We ran SCAN on ScVTa2O8 (space group Imm2) (remark: doubtful: it includes the strain energy of another functional's geometry) and found that its energy of mixing from VTaO4 and ScTaO4 in the I41md structure is 26.11 meV/atom.